With MACE-MPA-0 (machine-learned potential), we obtain for tetragonal Nb₅Cu₂ [I4/mmm] a lowest zone-center optical phonon frequency (negative if imaginary) of 66.95 cm-1.
Calculations on MnGe4Te5 [I4] with PBEsol (remark: not the ground state) yield a lowest zone-center optical phonon frequency (negative if imaginary) of 36.31 cm-1.
Calculations on cubic Cu₃Mg [Pm3̄m] with SevenNet-0 (machine-learned potential) yield a lowest zone-center optical phonon frequency (negative if imaginary) of 151.5 cm-1.
With SevenNet-l3i5 (machine-learned potential), we obtain for hexagonal BaAg₂Ga₃ [P6/mmm] a lowest zone-center optical phonon frequency (negative if imaginary) of 21.72 cm-1.
Calculations on V9W4 [R-3m] with PBEsol yield a lowest zone-center optical phonon frequency (negative if imaginary) of 76.18 cm-1.
Calculations on tetragonal BaCo₂Ga₂ [I4/mmm] with PET-OMat-S (machine-learned potential) yield a lowest zone-center optical phonon frequency (negative if imaginary) of 85.55 cm-1.
Calculations on monoclinic La₂V₂B₃ [C2/m] with PET-OMat-S (machine-learned potential) yield a lowest zone-center optical phonon frequency (negative if imaginary) of 92.08 cm-1.
Calculations on tetragonal ScAgGe₂ [P4/nmm] with HSE03 yield a lowest zone-center optical phonon frequency (negative if imaginary) of 59.64 cm-1.